Relaxed structures from a DFT study of S on P's site at the P core of the 30° Shockley partial in GaP (F-43m)

They can include metastable forms and reference structures, such as a clean host or a free molecule. Learned potentials proposed many of the starting structures, and made any amorphous part.

The defect in the dipole's cell (Ga288P287S, net moment 1 μB), relaxed in r2SCAN:
576
Lattice="20.6184 -18.908 0.9328 19.5518 18.908 -0.8187 0 0 15.4207" pbc="T T T"
P 12.017 9.048 -0.347
Ga 27.624 9.84 -0.273
P 16.53 5.894 -0.178
Ga 25.442 6.676 -0.197
P 18.741 9.034 -0.157
P 25.414 9.035 -0.199
Ga 14.262 9.827 -0.225
P 14.288 12.192 -0.198
Ga 16.588 3.536 -0.115
Ga 23.287 3.531 -0.094
P 23.224 5.89 -0.146
Ga 18.764 6.674 -0.145
Ga 20.97 9.817 -0.15
P 20.976 12.179 -0.114
Ga 16.531 12.972 -0.125
Ga 23.198 12.965 -0.141
P 23.234 15.328 -0.066
Ga 14.531 0.391 0.038
P 16.595 15.332 -0.04
Ga 18.836 16.133 -0.013
P 12.325 -0.424 0.087
Ga 25.828 -2.745 0.226
Ga 12.456 -2.782 0.257
P 30.427 -3.447 0.386
Ga 10.293 -5.978 0.454
Ga 30.409 -5.834 0.478
P 10.282 -3.635 0.459
P 8.067 -6.723 0.577
Ga 5.896 -2.784 0.696
Ga 32.696 -2.701 0.826
P 6.015 -0.412 0.872
Ga 3.834 0.411 0.933
P 39.644 -0.407 1.067
Ga 37.44 0.397 1.121
P 32.87 -0.355 1.229
P 4.072 2.769 1.16
Ga 6.334 3.545 1.229
P 6.389 5.907 1.322
Ga 33.165 3.603 1.441
P 33.202 5.953 1.475
Ga 8.643 6.664 1.494
P 10.953 2.688 1.628
P 30.954 2.887 1.608
Ga 28.76 6.732 1.609
P 28.743 9.079 1.631
Ga 10.896 9.863 1.556
Ga 13.198 3.518 1.729
P 13.153 5.883 1.656
P 26.56 5.903 1.722
Ga 15.395 6.672 1.735
P 15.384 9.036 1.715
Ga 24.302 9.812 1.738
P 17.718 2.747 1.833
P 24.406 2.748 1.836
Ga 19.945 3.529 1.844
Ga 26.615 3.54 1.774
P 19.883 5.888 1.789
Ga 22.108 6.671 1.782
P 22.08 9.03 1.774
Ga 17.621 9.819 1.768
P 17.639 12.182 1.804
P 24.295 12.171 1.773
Ga 19.87 12.97 1.823
P 28.888 -0.39 1.879
Ga 24.534 0.389 1.932
P 19.924 15.332 1.905
Ga 22.152 16.134 1.888
P 15.617 -0.399 2.001
P 22.322 -0.403 1.966
Ga 11.246 0.374 2.02
Ga 17.839 0.391 1.969
P 18.013 -16.142 2.122
Ga 20.236 -15.344 2.092
P 20.232 -3.543 2.099
Ga 15.763 -2.756 2.117
Ga 22.457 -2.76 2.104
P 20.298 -12.983 2.165
Ga 15.864 -12.181 2.22
Ga 22.529 -12.195 2.176
P 15.869 -9.825 2.241
P 22.551 -9.834 2.2
Ga 24.787 -9.052 2.244
Ga 18.089 -9.043 2.2
P 18.067 -6.684 2.18
P 24.78 -6.689 2.216
Ga 20.291 -5.902 2.166
P 13.553 -3.55 2.197
P 26.974 -3.535 2.195
Ga 29.206 -2.708 2.236
S 9.149 -0.59 2.189
Ga 30.941 0.628 2.239
Ga 13.606 -5.912 2.251
Ga 27.016 -5.896 2.286
P 29.282 -9.863 2.388
Ga 11.414 -9.061 2.36
P 11.395 -6.705 2.383
P 31.535 -6.665 2.441
Ga 9.169 -2.893 2.409
Ga 6.958 -5.96 2.525
P 6.959 -3.604 2.596
Ga 33.787 -5.909 2.651
P 33.841 -3.547 2.735
Ga 36.106 -2.776 2.828
Ga 7.142 0.408 2.813
P 2.754 -0.404 2.858
Ga 0.549 0.403 2.914
P 36.34 -0.418 3.03
Ga 34.146 0.362 3.126
P 7.485 2.728 3.164
P 34.25 2.753 3.325
Ga 32.096 6.725 3.419
Ga 9.77 3.452 3.49
Ga 29.887 3.697 3.546
P 9.77 5.84 3.458
P 29.859 6.021 3.537
P 12.015 9.044 3.51
Ga 12.011 6.665 3.559
Ga 14.258 9.828 3.631
Ga 27.632 9.83 3.58
P 14.348 2.738 3.696
P 27.728 2.758 3.695
Ga 16.585 3.53 3.742
P 16.526 5.889 3.678
P 23.229 5.89 3.707
Ga 18.76 6.671 3.71
Ga 25.447 6.68 3.655
P 18.74 9.032 3.698
P 25.416 9.038 3.655
Ga 20.969 9.816 3.705
P 14.279 12.196 3.659
P 20.977 12.178 3.74
Ga 16.522 12.972 3.734
Ga 23.2 12.965 3.717
Ga 27.803 0.375 3.823
P 21.073 2.744 3.78
Ga 23.288 3.53 3.758
P 16.578 15.333 3.824
P 23.241 15.33 3.794
Ga 18.817 16.133 3.845
P 18.991 -0.401 3.89
P 25.606 -0.404 3.898
Ga 14.487 0.387 3.924
Ga 21.202 0.387 3.879
P 21.337 -16.137 4.013
Ga 23.574 -15.34 4.025
P 16.895 -3.546 4.04
Ga 19.109 -2.758 4.014
P 12.257 -0.42 4.026
Ga 16.905 -15.348 4.065
P 16.963 -12.984 4.131
P 23.643 -12.979 4.106
Ga 19.185 -12.195 4.099
P 19.201 -9.832 4.124
Ga 21.428 -9.048 4.124
P 21.412 -6.688 4.102
Ga 16.951 -5.905 4.106
Ga 23.644 -5.907 4.128
P 23.588 -3.549 4.054
Ga 12.446 -2.775 4.132
Ga 25.818 -2.754 4.088
Ga 25.885 -12.197 4.172
P 25.917 -9.831 4.187
Ga 14.758 -9.049 4.177
P 14.736 -6.693 4.162
P 28.173 -6.665 4.239
P 30.442 -3.443 4.236
P 12.544 -9.838 4.257
Ga 28.161 -9.044 4.289
Ga 10.273 -5.93 4.329
Ga 30.414 -5.831 4.331
P 8.065 -6.725 4.435
P 10.245 -3.556 4.367
Ga 5.911 -2.795 4.57
Ga 32.732 -2.731 4.668
P 6.1 -0.427 4.739
Ga 31.009 0.625 4.721
Ga 3.886 0.405 4.791
P 39.588 -0.405 4.932
Ga 37.385 0.399 5.001
P 4.077 2.767 5.014
P 33.059 -0.411 5.073
Ga 6.334 3.542 5.085
P 6.39 5.906 5.172
Ga 33.186 3.608 5.273
P 33.209 5.955 5.326
Ga 8.641 6.667 5.348
P 30.989 2.87 5.424
Ga 10.894 9.864 5.41
P 10.94 2.671 5.5
P 13.149 5.875 5.513
Ga 28.755 6.733 5.49
P 28.743 9.076 5.496
Ga 13.192 3.506 5.59
Ga 26.607 3.542 5.61
P 19.886 5.889 5.643
P 26.555 5.904 5.577
Ga 15.392 6.668 5.59
Ga 22.11 6.669 5.634
P 15.382 9.033 5.568
P 22.078 9.027 5.628
Ga 17.62 9.815 5.622
Ga 24.299 9.805 5.594
P 24.289 12.161 5.631
P 29.064 -0.34 5.725
P 17.73 2.748 5.684
P 24.399 2.747 5.691
Ga 19.953 3.531 5.697
P 17.638 12.177 5.656
Ga 19.868 12.967 5.676
Ga 22.141 16.135 5.738
P 15.684 -0.407 5.817
P 22.301 -0.406 5.831
Ga 17.884 0.392 5.802
Ga 24.504 0.387 5.81
P 19.917 15.329 5.754
Ga 20.224 -15.341 5.95
P 17.999 -16.14 5.981
P 20.292 -12.979 6.021
Ga 22.523 -12.189 6.032
P 18.067 -6.685 6.037
Ga 20.29 -5.903 6.023
P 13.586 -3.573 6.034
P 20.23 -3.545 5.956
P 26.995 -3.517 6.047
Ga 15.787 -2.765 5.963
Ga 22.453 -2.762 5.961
Ga 11.169 0.356 6.016
Ga 15.87 -12.18 6.072
P 15.87 -9.824 6.097
P 22.551 -9.827 6.056
Ga 18.09 -9.043 6.055
Ga 24.788 -9.044 6.102
P 24.785 -6.68 6.072
Ga 13.623 -5.931 6.096
Ga 27.025 -5.883 6.139
Ga 29.234 -2.676 6.085
P 29.28 -9.861 6.242
Ga 11.424 -9.094 6.196
P 11.419 -6.75 6.197
P 31.531 -6.663 6.297
Ga 6.952 -5.977 6.386
Ga 9.157 -2.894 6.385
Ga 33.782 -5.907 6.516
P 6.949 -3.63 6.472
P 33.827 -3.543 6.613
Ga 36.088 -2.764 6.694
P 2.736 -0.402 6.684
Ga 0.541 0.407 6.742
Ga 7.073 0.412 6.738
P 36.27 -0.4 6.924
Ga 34.059 0.423 7.047
P 7.459 2.741 7.027
P 9.152 -0.6 7.067
P 34.236 2.788 7.192
Ga 9.757 3.467 7.344
P 9.766 5.85 7.313
Ga 32.094 6.713 7.276
Ga 29.893 3.589 7.382
P 29.875 5.946 7.385
Ga 12.01 6.67 7.412
P 12.015 9.047 7.363
Ga 27.623 9.825 7.437
P 14.376 2.743 7.545
P 27.708 2.772 7.541
P 16.535 5.897 7.531
Ga 25.442 6.671 7.513
P 25.412 9.028 7.511
Ga 14.261 9.826 7.485
P 14.285 12.191 7.511
Ga 27.877 0.419 7.617
P 21.073 2.743 7.638
Ga 16.602 3.541 7.592
Ga 23.289 3.53 7.615
P 23.224 5.888 7.564
Ga 18.767 6.676 7.564
P 18.741 9.034 7.553
Ga 20.968 9.815 7.56
P 20.969 12.175 7.596
Ga 16.527 12.971 7.585
Ga 23.19 12.959 7.571
P 23.211 15.319 7.647
P 25.662 -0.393 7.726
Ga 14.632 0.397 7.742
Ga 21.19 0.385 7.746
P 16.588 15.332 7.67
Ga 18.826 16.134 7.699
P 12.477 -0.447 7.811
P 18.982 -0.4 7.757
P 21.334 -16.135 7.864
Ga 16.902 -15.343 7.928
Ga 23.572 -15.336 7.877
P 16.895 -3.548 7.901
P 23.595 -3.541 7.907
Ga 19.109 -2.757 7.873
Ga 25.826 -2.746 7.936
P 16.961 -12.979 7.99
P 23.641 -12.977 7.957
Ga 19.183 -12.192 7.957
Ga 25.886 -12.203 8.026
P 19.201 -9.83 7.981
P 25.916 -9.835 8.041
Ga 14.753 -9.056 8.035
Ga 21.429 -9.045 7.981
P 14.734 -6.699 8.022
P 21.415 -6.684 7.958
Ga 16.95 -5.907 7.965
Ga 23.647 -5.901 7.983
Ga 12.498 -2.814 7.973
P 12.536 -9.844 8.117
Ga 28.158 -9.044 8.144
P 28.168 -6.666 8.095
P 30.427 -3.446 8.096
Ga 10.319 -6.069 8.158
Ga 30.409 -5.832 8.188
P 10.352 -3.754 8.163
P 8.072 -6.742 8.287
Ga 5.864 -2.791 8.415
Ga 32.696 -2.699 8.536
P 5.904 -0.415 8.578
Ga 3.756 0.427 8.658
P 39.627 -0.406 8.782
Ga 37.428 0.399 8.834
P 32.872 -0.354 8.94
P 4.058 2.776 8.874
Ga 6.33 3.544 8.946
P 6.385 5.907 9.035
Ga 33.165 3.603 9.154
P 33.201 5.953 9.191
Ga 8.639 6.671 9.205
P 9.223 -0.609 9.338
P 10.991 2.701 9.323
P 30.953 2.887 9.319
Ga 28.759 6.724 9.32
P 28.746 9.069 9.342
Ga 10.895 9.865 9.265
Ga 13.221 3.534 9.433
P 13.165 5.896 9.362
P 26.559 5.899 9.433
Ga 15.404 6.681 9.444
P 15.388 9.043 9.425
Ga 24.303 9.811 9.447
P 17.731 2.75 9.542
P 24.405 2.746 9.547
Ga 26.615 3.537 9.485
P 19.888 5.891 9.499
Ga 22.111 6.672 9.492
P 22.082 9.031 9.483
Ga 17.624 9.823 9.478
P 17.637 12.184 9.514
P 24.298 12.169 9.479
Ga 19.867 12.97 9.534
P 28.888 -0.39 9.591
Ga 24.533 0.388 9.645
Ga 19.953 3.533 9.554
P 19.915 15.331 9.617
Ga 22.139 16.131 9.6
P 15.685 -0.402 9.706
P 22.32 -0.403 9.681
Ga 11.321 0.375 9.659
Ga 17.884 0.394 9.681
P 18.007 -16.14 9.834
Ga 20.229 -15.34 9.805
P 20.233 -3.542 9.813
Ga 15.79 -2.762 9.827
Ga 22.457 -2.759 9.816
P 20.294 -12.98 9.876
Ga 15.864 -12.182 9.933
Ga 22.525 -12.192 9.889
P 22.549 -9.831 9.912
Ga 18.088 -9.043 9.912
P 18.067 -6.685 9.895
P 24.778 -6.687 9.928
Ga 20.291 -5.901 9.879
P 13.59 -3.573 9.908
P 26.973 -3.534 9.905
Ga 29.205 -2.708 9.947
P 15.868 -9.826 9.955
Ga 24.785 -9.049 9.957
Ga 13.623 -5.932 9.96
Ga 27.014 -5.895 9.997
Ga 9.2 -2.904 10.014
Ga 30.942 0.628 9.951
P 29.28 -9.858 10.098
Ga 11.427 -9.099 10.071
P 11.423 -6.757 10.087
P 31.534 -6.663 10.15
Ga 6.961 -5.961 10.228
P 6.979 -3.608 10.285
Ga 33.787 -5.908 10.362
P 33.839 -3.546 10.446
Ga 7.219 0.381 10.383
Ga 36.104 -2.776 10.541
P 2.717 -0.407 10.58
Ga 0.524 0.407 10.635
P 36.338 -0.417 10.747
Ga 34.145 0.363 10.841
P 7.509 2.708 10.856
P 34.249 2.754 11.039
Ga 32.096 6.726 11.14
Ga 9.788 3.463 11.174
P 9.777 5.848 11.159
P 12.018 9.051 11.218
Ga 29.887 3.697 11.259
P 29.858 6.021 11.251
Ga 12.017 6.674 11.263
Ga 14.261 9.833 11.341
Ga 27.632 9.829 11.287
P 14.365 2.749 11.399
P 27.727 2.758 11.407
Ga 16.597 3.538 11.449
P 16.534 5.896 11.387
P 23.229 5.89 11.418
Ga 18.766 6.676 11.42
Ga 25.447 6.679 11.366
P 18.744 9.036 11.408
P 25.417 9.037 11.364
Ga 20.972 9.82 11.415
P 14.281 12.2 11.369
P 20.981 12.182 11.449
Ga 16.524 12.974 11.445
Ga 23.205 12.969 11.422
Ga 27.802 0.375 11.535
P 21.073 2.745 11.493
Ga 23.288 3.53 11.47
P 16.579 15.335 11.536
P 23.253 15.334 11.493
P 12.334 -0.427 11.642
P 18.994 -0.399 11.62
P 25.605 -0.404 11.611
Ga 14.536 0.397 11.596
Ga 21.204 0.388 11.6
Ga 18.818 16.133 11.56
P 21.331 -16.135 11.725
Ga 23.57 -15.336 11.739
Ga 19.112 -2.756 11.731
Ga 16.903 -15.347 11.779
P 16.962 -12.983 11.845
P 23.641 -12.977 11.818
Ga 19.183 -12.194 11.813
P 19.199 -9.831 11.838
Ga 21.427 -9.047 11.837
P 21.411 -6.687 11.816
Ga 16.952 -5.904 11.823
Ga 23.643 -5.906 11.841
P 16.898 -3.545 11.762
P 23.587 -3.548 11.767
Ga 12.457 -2.787 11.819
Ga 25.817 -2.754 11.8
Ga 25.885 -12.199 11.885
P 25.917 -9.831 11.898
Ga 14.757 -9.049 11.894
P 14.736 -6.694 11.884
P 30.441 -3.443 11.947
P 12.543 -9.838 11.985
Ga 28.161 -9.043 12.001
P 28.172 -6.665 11.95
Ga 10.284 -5.953 11.997
Ga 30.414 -5.831 12.041
P 10.263 -3.591 11.983
P 8.069 -6.727 12.137
Ga 5.926 -2.781 12.253
Ga 32.731 -2.732 12.38
P 6.15 -0.413 12.372
Ga 31.008 0.625 12.433
Ga 3.916 0.402 12.469
P 39.587 -0.406 12.657
Ga 37.384 0.399 12.72
P 4.09 2.763 12.716
P 33.058 -0.412 12.786
Ga 6.352 3.526 12.777
P 6.397 5.895 12.877
Ga 33.185 3.609 12.988
P 33.209 5.957 13.045
P 30.989 2.871 13.136
Ga 8.647 6.663 13.054
Ga 10.896 9.864 13.12
P 10.972 2.721 13.182
P 13.162 5.897 13.219
Ga 28.755 6.74 13.202
P 28.741 9.085 13.208
Ga 13.212 3.535 13.291
Ga 26.607 3.545 13.322
P 26.556 5.907 13.289
Ga 15.402 6.681 13.298
Ga 22.11 6.669 13.345
P 15.389 9.042 13.278
P 22.079 9.028 13.339
Ga 17.626 9.822 13.332
Ga 24.3 9.807 13.303
P 24.291 12.163 13.337
P 29.064 -0.34 13.436
P 17.724 2.749 13.398
P 24.399 2.748 13.404
Ga 19.949 3.53 13.41
P 19.885 5.889 13.354
P 17.644 12.183 13.366
Ga 19.875 12.972 13.385
Ga 22.161 16.136 13.442
P 15.647 -0.399 13.544
P 22.299 -0.405 13.55
Ga 11.223 0.402 13.529
Ga 17.859 0.393 13.525
Ga 24.503 0.389 13.524
P 19.932 15.333 13.463
P 17.999 -16.14 13.693
Ga 20.225 -15.341 13.663
P 20.293 -12.98 13.733
Ga 22.524 -12.189 13.745
Ga 20.289 -5.902 13.737
P 13.565 -3.557 13.75
P 20.229 -3.543 13.673
Ga 15.772 -2.757 13.676
Ga 22.452 -2.761 13.675
Ga 15.869 -12.178 13.787
P 15.869 -9.822 13.814
P 22.551 -9.828 13.768
Ga 18.089 -9.042 13.77
Ga 24.789 -9.045 13.813
P 18.065 -6.683 13.754
P 24.786 -6.681 13.783
Ga 13.611 -5.917 13.81
P 26.996 -3.517 13.758
Ga 29.234 -2.676 13.796
Ga 11.415 -9.063 13.916
P 11.399 -6.71 13.918
Ga 27.025 -5.883 13.851
P 9.176 -0.594 13.937
P 29.283 -9.864 13.952
P 31.532 -6.663 14.008
Ga 9.162 -2.903 13.967
Ga 6.952 -5.972 14.088
Ga 33.783 -5.907 14.227
P 6.955 -3.626 14.159
P 33.828 -3.543 14.324
Ga 36.089 -2.765 14.406
P 2.782 -0.401 14.385
Ga 7.157 0.418 14.419
Ga 0.574 0.404 14.452
P 36.27 -0.401 14.64
P 7.478 2.745 14.734
Ga 34.059 0.422 14.76
P 34.237 2.786 14.903
Ga 9.767 3.46 15.042
P 9.772 5.846 15.021
Ga 32.089 6.728 14.989
Ga 29.893 3.593 15.092
P 29.874 5.952 15.096
Ga 12.013 6.67 15.121
Ga 27.879 0.421 15.328
P 14.356 2.744 15.256
P 21.069 2.743 15.35
P 27.709 2.774 15.251
P 25.665 -0.392 15.437
P 18.962 -0.399 15.475
Ga 21.178 0.385 15.46
P 21.346 -16.138 15.572
Ga 16.904 -15.344 15.64
Ga 23.585 -15.343 15.583
P 16.88 -3.541 15.615
P 23.597 -3.542 15.618
Ga 19.098 -2.756 15.585
P 16.963 -12.98 15.701
P 23.647 -12.982 15.666
Ga 19.185 -12.193 15.669
Ga 25.892 -12.209 15.73
P 19.203 -9.831 15.692
P 25.919 -9.839 15.75
Ga 14.748 -9.045 15.748
Ga 21.43 -9.046 15.692
P 14.722 -6.686 15.737
P 21.417 -6.685 15.669
Ga 16.941 -5.901 15.677
Ga 23.648 -5.902 15.694
P 12.528 -9.824 15.833
P 28.17 -6.669 15.806
Ga 28.161 -9.048 15.854
